Calculated properties

Formula; Symmetry; Case; Theory; r2SCAN rms vibrational amplitude of Ag per Cartesian direction at 298 K [Å]
monoclinic Ag2SiS3; P21/c; element: Ag; r2SCAN, harmonic; 0.192
orthorhombic Ag2GeS3; Cmc21; element: Ag; r2SCAN, harmonic; 0.208